Computed values

| Crystal | Space group | System | Functional | Density of states N(E) averaged over approximately EF ± 0.4 eV [states/eV per atom] |
|---|---|---|---|---|
| NbVGe2Sb2 | P4mm | Ti_Nb, 1 out of 4 | DFT (PBEsol) | 0.363 |